Computed values

Q: What does r2SCAN+rVV10 give for Cs8Au3Br4 (C2/m)?
A: The energy above the convex hull is 79 meV/atom, the E_coh per atom is 2.73 eV per atom and the spin-orbit-corrected formation energy per atom is -1.126 eV per atom.

Task: estimate the r2SCAN result for Al₃Na₄Si₃O₁₂ (P4̄3n, no. 218).
Answer: energy above the convex hull 25 meV/atom and E_coh per atom 5.71 eV per atom

Task: estimate the r2SCAN result for AlBe₄Np₂Si₃ (P4̄m2, no. 115).
Answer: energy above the convex hull 4 meV/atom

Q: What does r2SCAN give for Np₃ScNa₄N₈ (C2/m, no. 12)?
A: The energy above the convex hull is 8 meV/atom.

Q: What does r2SCAN give for Pu₃AcCs₂O₁₂ (P1̄, no. 2)?
A: The energy above the convex hull is 0.0 meV/atom, the E_coh per atom is 5.46 eV per atom, the theoretical density is 7.38 g/cm3 and the spin-orbit-corrected formation energy per atom is -2.836 eV per atom.

Q: What does r2SCAN give for TlMgSm (P6̄2m, no. 189)?
A: The energy above the convex hull is 0.0 meV/atom and the spin-orbit-corrected formation energy per atom is -0.497 eV per atom.

Task: estimate the r2SCAN result for NiPd3Au2 (Cmmm).
Answer: energy above the convex hull 35 meV/atom, density of states at the Fermi level 0.54 per eV per atom, band value of the electronic specific heat coefficient 7.68 mJ/(mol K²) and spin-orbit-corrected formation energy per atom -0.050 eV per atom

Q: What does r2SCAN give for Al₂V (I4₁/amd, no. 141)?
A: The energy above the convex hull is 92 meV/atom.